Within DD-RSH-CAM, a $\mathrm{Zn_{i}}$ center in ordered GeSe$_{0.75}$S$_{0.25}$ in P-1, No. 2 (ordered phase of the alloy) is found to have a r$_{min}$(Zn–Se), charge state q = +2 of 2.43 Å and a r$_{min}$(Zn–S), charge state q = 0 of 2.32 Å.